First-principles data

## a-InGaZnO4 cooled at a rate of 3 × 10¹² K/s, O atom (of a hydroxyl; neighbours Ga at 1.85 Å (which has 4 O), Ga at 2.14 Å (5 O); H at 0.992 Å; 0.99 Å from the defect) at interstitial H (charge +1; as a hydroxyl; nearest metals Ga at 2.3 Å, Ga at 2.6 Å, In at 2.8 Å, In at 3.1 Å and In at 3.1 Å), broadened by 1 eV, energy scale aligned to the experimental peak of ZnO
r2SCAN with half a core hole results
remark: not checked against measurements; a learned potential made the glass
peak cross-section of the O K-edge absorption (1st of 2 peaks): 0.67 Mb
peak cross-section of the O K-edge absorption (2nd of 2 peaks): 1.51 Mb

## reaction of [Cu(H2O)6]²⁺ with C6H5O3⁻ in water to give [Cu(C6H5O3)(H2O)4]⁺ and 2 H2O, ligand, in any protonation state: maltolate
r2SCAN-D4/SMD//B3LYP-D4 with no outer waters results
remark: the same calculation in ωB97M-V/SMD missed its lab check; the method's mean absolute error on like measurements is 10.1 log units
log10 of the binding constant at 25 °C: 20.6

## amorphous InGaZnO_x (In/Ga/Zn molar ratio 10/1/1), O atom (bonded to 4 In at 2.14 to 2.19 Å), no defects, quench #5
r2SCAN with semicore states results
remark: such values missed their lab check; a learned potential made the glass
quadrupole coupling C_Q of ¹⁷O: 2.52 MHz

## Zr-O bond scission in ZrF3-OSi(OH)3 (Zr silicate cluster model) by aqueous HF in the presence of H3O⁺, 3 extra explicit H2O, [preassociated etchant] = 1 M, via initial coordination of the entering group to the metal
PBE0-D3(BJ)/SMD//B3LYP-D4 results
remark: this method missed its lab check; the change with temperature is unreliable; the metal has fewer neighbors than in many solids, so may react far more easily than its film; the metal may hold too few waters; ωB97M-V's barriers on metals are below measured ones; forms with a further bridge, which can be much lower, were left out
log10 of the Eyring rate per bond in s⁻¹ (80 °C, 1 mol/L of preassociated etchant): 7.3

## C_Si–H complex near the interface between SiO2 and the polar faces of 4H-SiC, 1.4 Å deep in 4H-SiC, interface 2, C-face (000-1) 4H-SiC/SiO2
HSE results
remark: one site in one model; its depth differs with its charge
net spin moment (charge state +3): 0.00 μB

## amorphous In-Zn oxide (In:Zn = 2:1), O atom (bonded to 3 In and 1 Zn; 3.70 Å from the defect) at interstitial H (charge -1; as a hydroxyl; nearest metals In at 2.4 Å, In at 2.5 Å, In at 2.6 Å, Zn at 2.6 Å and In at 2.9 Å)
HSE06 on r2SCAN geometries results
remark: such values missed their lab check; a learned potential made the glass; the structure isn't a minimum in HSE06; it may ionize in a larger cell; metals trap two of the electrons, and in HSE06 such forms are almost never as stable as charge +1; includes a lasting rearrangement of the glass; the sign means little, as η is near 1
quadrupole coupling C_Q of ¹⁷O: -2.35 MHz

## isolated Sn adatom on H-terminated 4H-SiC(0001) (one H per topmost Si), not reacted with the substrate
rev-vdW-DF2 results
remark: the same calculation in r2SCAN+rVV10 missed its lab check; the program warned about an electronic state
binding energy against the free atom (positive if bound): 0.49 eV

## a shorted capacitor of polar (Pca21) ZrO2 (001) between Mo(110) electrodes, 8 cation planes thick, bcc Mo strained to fit the film, abrupt single-domain model, polarization counted from cubic fluorite, with 1/2 O added for each outermost cation at its top interface, polarized away from the top interface
LDA on r2SCAN+rVV10 geometries results
remark: not checked against measurements; includes any change in the interface's reconstruction
energy change from the stoichiometric interface (relative to O2 at 0 K, uncorrected): -4.38 eV per O added

## Ga2O3 (amorphous), O atom (bonded to 3 Ga; 3.26 Å from the defect) at interstitial H (charge -1; as H on metal; nearest metals Ga at 1.5 Å, Ga at 2.6 Å, Ga at 2.6 Å, Ga at 2.7 Å and Ga at 3.4 Å)
HSE06 on r2SCAN geometries results
remark: such values missed their lab check; a learned potential made the glass; usually not the lowest form at this charge
quadrupole coupling C_Q of ¹⁷O: 5.32 MHz

## Be-Sn co-doped h-BN-like AlN (16.7% Be, 16.7% Sn of cation sites), constrained to be planar, fully relaxed, single Al32Be8Sn8N48 SQS
r2SCAN+rVV10 results
remark: not checked against measurements
energy relative to the wurtzite phase: 291.4 meV per formula unit

## amorphous InGaZnO_x (In/Ga/Zn molar ratio 3/1/1), In atom (bonded to 6 O; 3.45 Å from the defect) at interstitial H (charge -1; as H on metal; nearest metals Ga at 1.8 Å, In at 1.9 Å, Zn at 3.0 Å, In at 3.4 Å and In at 3.4 Å)
HSE06 on r2SCAN geometries results
remark: such values missed their lab check, which had only other elements; a learned potential made the glass; usually not the lowest form at this charge
quadrupole coupling C_Q of ¹¹⁵In: 174 MHz

## HfSi2 (Cmcm, #63), C49 (axes c < a < b), relaxed uniaxial tension in the [100] direction
RPBE results
remark: past the first instability in r2SCAN
true tensile stress (at 25% tensile strain): 19.4 GPa

## β-ZrF4(100) surface, ligand transfer F* + SiBr4 → Br* + SiFBr3, which hands Br to a top Zr atom (originally bonded to 6 F), 1.54 nm² surface cell
RPBE//r2SCAN+rVV10 results
remark: not checked against measurements; the product has a lower form
reaction energy (from the separated reactants to the separated products): 0.36 eV
desorption energy of the gaseous product: -0.35 eV

## reaction Si2H6* → 2 SiH3* on Co/Si-terminated CoSi(100) precovered with 1.9 (Cp) per nm², surface cell area 1.56 nm²
RPBE//rev-vdW-DF2 results
remark: the clean surface's value is doubtful; the clean surface's cell may differ in width
energy of the transition state less that on the clean surface, both relative to the gas: 0.19 eV

## pristine hexagonal La2O3(0001), F atom (in F4S; bonded to S; F-S 1.58 Å) of reacted SF6 (split into F4S (on La) and 2 × F (on La)), adsorbed at an areal density of 0.83/nm²
HSE06 ΔSCF on r2SCAN+rVV10 geometries results
remark: not checked against measurements; other products may be lower; a little less sure, as it converged slowly
core-level F 1s binding-energy shift (relative to F bonded to S in gaseous SF6): -2.02 eV

## zinc-blende GaAs (F-43m), Ga on As's site next to S on As's site, in its lowest form at each charge
r²SCAN results
remark: the spin is unsure
lowest principal value of the elastic dipole (positive if it expands the crystal) (charge +1, Fermi level at the valence band top): -1.3 eV
middle principal value of the elastic dipole (positive if it expands the crystal) (charge +1, Fermi level at the valence band top): -0.6 eV
highest principal value of the elastic dipole (positive if it expands the crystal) (charge +1, Fermi level at the valence band top): 4.7 eV

## AuAl (P21/m), interstitial N next to a vacancy of Al, vacancy on the 2e Al site whose nearest neighbor is Au at 2.61 Å, cell with β = 92°
r2SCAN + defect scattering theory results
remark: not checked against measurements; a host atom left its site as it relaxed; may depend on the cell's size; only metastable, as the same atoms are lower as a pair
residual resistivity in the dilute limit (averaged over directions): 33.4 μΩ cm per at.%
residual resistivity in the dilute limit (along a): 50.4 μΩ cm per at.%
residual resistivity in the dilute limit (along b): 31.8 μΩ cm per at.%
residual resistivity in the dilute limit (along c): 18.1 μΩ cm per at.%

## α-Al2O3 (R-3c), C on O's site next to interstitial H, net spin 1 μB at charge -2 and 0 μB at charge -3
r²SCAN results
remark: one charge is never the lowest (negative U); the pair isn't bound at some charges; the carrier changes its orbital on the way; from an extrapolated curve; such barriers missed their lab check, and real ones can be far lower
classical capture barrier from the configuration-coordinate curves (hole capture at charge -3): 0.76 eV

## alpha-GeSe (Pnma), Te on Se's site
HSE results
distance from the Te atom to its nearest neighbour, Ge (charge 0): 2.71 Å
displacement of the Te atom from the lattice site (charge 0): 0.11 Å

## free-standing (001) slab of polar orthorhombic (Pca21) HfO2 with 2 cation layers, top and bottom surfaces each with 2 adsorbed H2O per 26 Å² cell, polar direction c
r2SCAN+rVV10 results
remark: not checked against measurements; it may have no barrier to the lower form; only metastable
mean bond length of O bound to 4 cations (at the polarization's positive face): 2.22 Å
mean Bader charge of O bound to 4 cations (at the polarization's positive face): -1.33 e
mean bond length of OH bound to 2 cations (at the polarization's positive face): 2.19 Å
mean Bader charge of OH bound to 2 cations (at the polarization's positive face): -0.70 e

## amorphous InGaZnO_x (In/Ga/Zn molar ratio 1/1/4), Zn atom (bonded to 4 O; 3.88 Å from the defect) at interstitial H (charge -1; as H on metal; nearest metals Zn at 1.7 Å, In at 2.0 Å, Zn at 2.8 Å, In at 3.3 Å and Zn at 3.4 Å)
LAK on r2SCAN geometries results
remark: such values missed their lab check; a learned potential made the glass; usually not the lowest form at this charge
quadrupole coupling C_Q of ⁶⁷Zn: -28.9 MHz

## CH2CHCH2 adsorbed on Al-terminated NiAl(100)
r2SCAN+rVV10//rev-vdW-DF2 results
remark: the same calculation in rev-vdW-DF2 missed its lab check
formation energy (against CH4(g) and H2(g)): 1.59 eV

## sphalerite-type CdTe, substitutional germanium impurity at the cadmium site, total magnetic moment 1 μB for q = +1 and 0 μB for q = 0
HISS results
remark: such barriers missed their lab check, and real ones can be far lower
Marcus capture barrier (electron capture at charge +1): 0.34 eV
classical capture barrier from the configuration-coordinate curves (hole capture at charge 0): 0.34 eV
Marcus capture barrier (hole capture at charge 0): 0.22 eV

## isolated Ir adatom at an Ni-alloyed B-type step edge on Ir(111) (Ni in alternate edge sites)
transition-state theory on PBEsol results
remark: the same calculation in r2SCAN+rVV10 missed its lab check on barriers; the adatom is metastable, as it's lower once it enters or rearranges the surface; the added element's arrangement is assumed; the prefactor is assumed, and may be tenfold off
rate per path of descending the step by exchange (25 °C): 1200 s⁻¹
rate per path of descending the step by exchange (100 °C): 88000 s⁻¹
rate per path of descending the step by exchange (250 °C): 1.2e+07 s⁻¹
rate per path of descending the step by exchange (400 °C): 1.9e+08 s⁻¹